## decomposition CH$_2$CCH* → CH$_2$C* + CH* on MoSi$_2$(110) (tetragonal, Mo/Si-terminated)
optB88-vdW//rev-vdW-DF2 results
remark: the same calculation in rev-vdW-DF2 missed its lab check
transition-state energy relative to the adsorbed reactant: 1.37 eV

## adsorbate-free Al (111) facet, Ti atom (bonded to 4 N, and to 2 Al of the surface) of intact adsorbed Ti(NMe2)4, coverage = 0.91/nm2
RPBE ΔSCF on r²SCAN+rVV10 geometries results
remark: its lab check passed, but had no case like this; partly dissociated, with a bond stretched by over 18%; its calibration, in a metal, may not carry over; less sure for a transition metal in a compound
Ti 2p3/2 binding energy (referenced to the Fermi level, calibrated to one measured line): 455.12 eV

## AlSc (space group Pm$\bar{3}$m, cubic), free-standing (110) slab, 2.39 nm thick,, 10-monolayer film, J ∥ [001], 300 K
PBEsol on rescaled r²SCAN geometries results
remark: not checked against measurements
ballistic electrical conductance per unit width with a rigid -0.2 eV shift of the Fermi level: 11.7 G₀/nm
ballistic electrical conductance per unit width with a rigid -0.1 eV shift of the Fermi level: 11.0 G₀/nm
ballistic electrical conductance per unit width with a rigid +0.1 eV shift of the Fermi level: 12.2 G₀/nm
ballistic electrical conductance per unit width with a rigid +0.2 eV shift of the Fermi level: 12.5 G₀/nm

## hydroxylated monoclinic HfO2(-111), with 2.3 terminal OH and 2.3 bridging OH per nm², band of the antisymmetric Hf-O stretch of O bonded to three Hf and Mo (mixed with the Mo-O stretch of O bonded to three Hf and Mo; the highest in wavenumber of 3 such; one mode per cell) at the reacting site after the step O-MoF5* + H2O → O-MoF4(OH)* + HF (earlier: MoF6 binds at O-H and loses F as HF), 1.3 nm² cell
r²SCAN+rVV10 results
remark: other bonds also changed, which the equation doesn't show; the product may have lower forms
avg. bond length (stretching bonds): 2.268 Å
bond-projected interatomic force constant in Cartesian coordinates: 1.1 eV/Å²

## aqueous oxidation of the Si-As bond of SiF3-AsH2 (a cluster model of arsenic-doped silicon) by HO2⁻, with 3 extra water molecules treated explicitly, 1 mol L⁻¹ etchant, oxidation via a multistep mechanism
B3LYP-D4/C-PCM results
remark: this method missed its lab check
ΔG at 25 °C from the lower to the upper of the two points defining the ωB97M-V barrier: 22.9 kJ/mol

## reaction in water in which H$_2$O$_2$, acting with the F⁻ anion, oxidizes the Ge–Si bond of GeH$_3$-SiH$_3$ (a molecular model of SiGe), multi-step oxidation pathway, 3 extra explicit waters, 1 mol L⁻¹ pre-associated etchant
ωB97M-V/C-PCM//B3LYP-D4 results
remark: this method missed its lab check; no saddle was found, so a constrained structure stands in for it; in ωB97M-V/SMD it lies below a neighboring minimum, so is no barrier from that side
G(TS3, Si-O forming) − G(separated reactants) at 25 °C: 44.6 kJ/mol

## luzonite AlAs$_4$Ga$_3$ (space group P$\bar{4}$3m, cubic), Ge$_{Al}$ center, atomically ordered alloy, each species in equilibrium with its pure elemental phase
HSE06 results
remark: not checked against measurements
ΔH$_f$ (E$_F$ = E$_{VBM}$ + E$_g$/2): 1.41 eV
ground-state defect charge for E$_F$ − E$_V$ = E$_g$/2: 1 e
defect formation energy at the valence band maximum (q = +1): 0.57 eV

## GeH$_2$(NH$_2$)$_2$ + NH$_3$ → GeH(NH$_2$)$_3$ + H$_2$ (gas-phase protonolysis)
ωB97M-V//ωB97X-D3(BJ) results
Eckart transmission coefficient for the highest-energy transition state at 100 °C: 4.1
Eckart transmission coefficient for the highest-energy transition state at 200 °C: 2.2
Eckart transmission coefficient for the highest-energy transition state at 300 °C: 1.7
Eckart transmission coefficient for the highest-energy transition state at 400 °C: 1.4

## association complex formed by IrF$_6$ and Ga(CH$_3$)$_3$ in the gas phase before they exchange ligands to yield Ir(CH$_3$)F$_5$ and Ga(CH$_3$)$_2$F, on the quartet potential energy surface
PBE0-D3(BJ)//ωB97X-D3(BJ) results
remark: not checked against measurements; strong spin-orbit coupling is left out
ΔH(298 K) relative to separated reactants: -144.2 kJ/mol

## amorphous indium gallium zinc oxide with an atomic ratio of In:Ga:Zn = 1:3:6, 11 O atoms (those within 4 Å of the defect) at an O vacancy (charge +2; the missing O was bonded to 1 Ga and 3 Zn; nearest metals Zn at 2.0 Å, Zn at 2.1 Å, Zn at 2.1 Å, Ga at 2.5 Å and Zn at 3.2 Å)
r²SCAN results
remark: not checked against measurements; a learned potential made the glass; without the cell's charged background, about 0.2 eV higher per unit of positive charge
initial-state ⟨E$_B$(defect) − E$_B$(no defect)⟩ for the O 1s level of the same atoms: 0.14 eV

## amorphous phase of SnO$_2$, reaction Sn-O + CH3OH → Sn-OCH3 + H-O of one molecule with one Sn-O bond, for cleavage of one 2.09 Å bond chosen for its low final-state energy, with attack on Sn bound to 6 O and the leaving O bridging 3 Sn at 106° and 124° to the cleaved bond
r²SCAN on r²SCAN+rVV10 geometries results
remark: the same calculation in r2SCAN+rVV10 missed its lab check on reaction energies; a learned potential made the glass; other bonds change too; the search is unsure in glasses with a metal
energy of reaction from the separated gas molecule and glass, negative when energetically favored: 0.76 eV

## TaO(C$_2$H$_4$NO$_2$)(OH)$_4$²⁻ ion in water solution, octahedral, singlet, ligand bound by 1 amine N; ligand, in any protonation state: glycinate
ωB97M-V/SMD//B3LYP-D4 with 12 explicit outer waters results
intrinsic atomic orbital charge summed over the explicit outer waters: -0.67 e

## amorphous In-Ga-O with In:Ga = 2:1, In atom (bonded to 5 O; to 6 O without the defect; 2.77 Å from the defect) at interstitial H (charge +1; as a hydroxyl; nearest metals In at 2.3 Å, In at 2.5 Å, In at 2.8 Å, In at 2.8 Å and In at 2.8 Å)
LAK on r²SCAN geometries results
remark: such values missed their lab check, which had only other elements; a learned potential made the glass
¹¹⁵In NMR quadrupolar coupling parameter C_Q: -284 MHz

## interstitial O in amorphous In-Zn oxide (In:Zn = 5:1), at a site where it rests at charge 0 as a peroxide ion, with O bonded to In at 2.31 Å, In at 2.36 Å, In at 2.42 Å, and O bonded to Zn at 2.06 Å, In at 2.20 Å, In at 2.39 Å
HISS results
remark: a learned potential made the glass; not checked against measurements, and a related check on crystals missed; a single hole may be bound too weakly; one site in one model; a lower form of another sort isn't counted
(0/-) defect level below the bottom of the conduction band: -0.08 eV
(-/2-) defect level below the bottom of the conduction band: 1.43 eV
(-/2-) defect level above the top of the valence band: 1.49 eV

## bare (0001)-oriented Co, band of the C-N stretch of NH bonded to C and two Co (one mode per cell) at the reacting site after the step aniline → NHPh* + H* (aniline dissociates at a bond to H), cell area 0.8 nm²
rev-vdW-DF2 results
remark: the product may have lower forms
avg. bond length (stretching bonds): 1.398 Å

## β-ZrF$_4$(100) with one added ZrF$_4$ unit, ligand transfer F* + Si(CH3)3(NMe2) → NMe2* + SiF(CH3)3, which hands NMe2 to the added Zr atom (originally bonded to 6 F), 1.54 nm² surface cell
rev-vdW-DF2//r²SCAN+rVV10 results
remark: r2SCAN+rVV10 missed its lab check on barriers; a lower path may exist
energy barrier from the adsorbed state: 1.11 eV
energy of the transition state relative to the isolated reactants: -0.09 eV
reverse activation energy from the adsorbed products: 0.88 eV
effective activation energy E$_a$,eff (largest uphill climb from any state to a later one, desorption included): 1.11 eV

## short-circuited CoSi$_2$(001)/Hf$_{0.5}$Zr$_{0.5}$O$_2$(001)/CoSi$_2$(001) capacitor with a ferroelectric Pca2_1 film and Si-terminated electrodes, 8 cation planes thick, ordered alloy, fluorite-type CoSi2 strained to fit the film, abrupt single-domain model, polarization counted from cubic fluorite, with 1/2 N added for each outermost cation at its top interface, polarized toward the top interface
PBEsol with a finer k-mesh on r²SCAN+rVV10 geometries results
remark: the same calculation in HSE06 missed its lab check; the electrode is strained by up to 5.1%
electron injection barrier at the electrode from which the polarization points away: 1.19 eV
electron injection barrier at the electrode to which the polarization points: 0.77 eV
Schottky barrier for holes Φ$_{Bp}$ (P away from the contact): 2.84 eV
depth of the valence-band maximum below the electrode Fermi level (P toward the interface): 3.26 eV

## gas-phase dissociative ionization e⁻ + Ti(OtBu)4 → Ti(OtBu)3⁺ + OtBu + 2 e⁻
ωB97M-V//ωB97X-D3(BJ) results
remark: not checked against measurements
thermochemical threshold E$_{th}$(0 K): 10.47 eV

## cubic yttria (space group Ia$\bar{3}$, cubic), O$_{i}$ center, charge +2, C1 symmetry, local vibrational mode: the 2nd highest of 2, an asymmetric O-O-O stretch
r²SCAN results
remark: its lab check passed, but had no case like this
harmonic wavenumber shift Δν on substituting ¹⁸O for ¹⁶O at the defect's oxygen site: -15.6 1/cm

## amorphous In-Ga-O with In:Ga = 1:5, Ga atom (with a share of the trapped electrons; neighbours O at 1.86, 1.90 and 1.98 Å; nearest metal Ga at 2.48 Å; 3.52 Å from the defect) at interstitial H (charge -1; as a hydroxyl; nearest metals Ga at 2.4 Å, Ga at 2.5 Å, In at 2.6 Å, Ga at 3.0 Å and Ga at 3.1 Å)
r²SCAN ΔSCF results
remark: not checked against measurements; a learned potential made the glass; metals trap two of the electrons, and in HSE06 such forms are almost never as stable as charge +1; without the cell's charged background, about 0.2 eV higher per unit of positive charge
core-electron binding energy shift ΔCEBE of Ga 2p from the Ga mean in the defect-free film: -0.44 eV

## β-Si$_3$N$_4$(0001) surface with 6.0 NH$_2$ and 6.0 NH groups per nm², C atom (in C5H5Ni; bonded to H, 2 C and Ni; one of 2 alike) of the adsorbed product of the step N-H* + NiCp2 → N-Ni(C5H5)* + CpH, coverage = 0.67/nm2
r²SCAN ΔSCF on r²SCAN+rVV10 geometries results
remark: not checked against measurements; the product may have lower forms
C 1s core-level shift with respect to C bound to 4 H atoms in gaseous CH$_4$: -3.41 eV
C 1s initial-state shift vs. C bound to 4 H in CH$_4$(g): -0.71 eV
screening contribution to the C 1s binding energy shift with respect to C bound to 4 H atoms in gaseous CH$_4$: -2.70 eV

## magnesia (MgO) (space group Fm$\bar{3}$m, cubic), B$_{Mg}$–Ga$_{Mg}$ complex, charge +1, spin 1/2, about Cs symmetry, nucleus: Mg with 6 O at 2.04 to 2.12 Å and 1 B at 2.53 Å, 2.53 Å from the atom with the most spin
r²SCAN on HSE06 geometries results
remark: this charge is never the stable one
magnesium-25 quadrupole coupling constant eQV_zz/h: -1.39 MHz
spin density integrated over the atom's Voronoi cell: 0.006 electrons

## single Sn atom adsorbed on Cu(100)
r²SCAN+rVV10 results
remark: this method missed its lab check on metal adatoms
adsorption energy relative to the free atom (negative = bound): -4.024 eV

## InN (0001) growth surface, 2×2, with N adatoms and H surface coverage, reaction GeH4(g) + H* → GeH3* + H2(g) (exchange with a surface group; the molecule's H atom bonds to the surface group's H atom, and the rest of the molecule stays on the surface) at a surface N adatom, 1.30 nm² surface cell
HSE06-D3(BJ)//r²SCAN+rVV10 results
remark: not checked against measurements
adsorption energy of the reactant before it reacts (negative values mean binding): -0.43 eV
reaction energy from separated reactants to separated products: -0.04 eV
ΔE$_{rxn}$ from the separated reactants to the adsorbed products, prior to desorption: -0.15 eV
desorption energy E$_{des}$ (gaseous product): 0.12 eV

## CaF$_2$(111), reaction Ca(HCOO)* + F* → Ca vacancy + CaF(HCOO)(g) at a top Ca atom (originally bonded to 7 F), 1.52 nm² surface cell
HSE06-D3(BJ)//r²SCAN+rVV10 results
remark: not checked against measurements
energy change on desorption of the etch product: 5.93 eV

## bare CoSi2(111), ending in a Si-Co-Si trilayer, O atom (in O3Ru; bonded to Ru, and to Si of the surface; O-Ru 2.01 Å, O-surface Si 1.62 Å) of reacted RuO4 (split into O3Ru (on Co and Si) and O (on Co and Si)), coverage 0.91 per nm²
RPBE ΔSCF on r²SCAN+rVV10 geometries results
remark: not checked against measurements; other products may be lower
BE(O 1s) + Φ(adsorbate-free surface) − BE(O 1s, O bonded to Ru in RuO$_4$ gas): -4.74 eV

## monoclinic zirconium dioxide (space group P2$_1$/c, monoclinic), Ti$_{Zr}$ center, total magnetic moment 1 μB for q = +1 and 0 μB for q = 0
HISS + one-dimensional multiphonon theory with HSE06 coupling results
remark: the same atoms are lower as another defect; the host also self-traps holes; from an extrapolated curve; near or past the s-wave limit, so it only shows fast capture; such values missed their lab check badly, and real capture can be far faster
hole capture cross section by direct multiphonon emission at room temperature for the defect in charge state 0: 2.1e-14 cm²

## Pd_Ti in a-Ti$_{35}$Al$_{15}$N$_{50}$, site average
RPBE on r²SCAN geometries results
remark: not checked against measurements; a learned potential made the glass; some hops end in hardly any well; sites were chosen for an easy hop of the host's atom
vacancy-mediated migration barrier into an adjacent Ti vacancy: 0.57 eV

## SiH$_2$I$_2$ on the unpassivated (111) face of bixbyite-phase In$_2$O$_3$, molecular adsorption, coverage 0.56 nm⁻²
RPBE-D3//r²SCAN+rVV10 results
remark: not checked against measurements; at best metastable, as a reacted form is lower in r2SCAN+rVV10
E$_{ads}$ (negative for stable adsorption): -0.67 eV

## (100)-oriented δ-ZnCl$_2$ surface, reaction Zn* + 2 Cl* + 2 pyridine(g) → Zn vacancy + ZnCl2(py)2(g) (py = pyridine) at a top Zn atom (originally bonded to 4 Cl), 1.82 nm² surface cell
RPBE//r²SCAN+rVV10 results
remark: not checked against measurements
overall reaction energy per removed atom: -0.02 eV

## Ge(110) whose top Ge atoms each carry one H, after 26.5 O per nm² have adsorbed, removal of one surface atom as Ge(g), 1.36 nm² surface cell
r²SCAN+rVV10 results
remark: not checked against measurements; a rebuilt layer, which a real surface needn't reach; an upper bound
removal energy at the easiest site found, with any ligands taken from the surface: 4.46 eV

## amorphous Si2N2O with 1.7 NH2, 3.4 OH and 3.4 NH per nm², after adsorbing 3.4 HF per nm², 1.18 nm² cell
r²SCAN+rVV10 results
remark: a rebuilt layer, which a real surface needn't reach; one patch of a glass that a learned potential made; the starting surface has a lower form
highest occupied state of the slab's upper half relative to the vacuum level: -5.67 eV
conduction band minimum of the slab's upper half relative to vacuum: -0.73 eV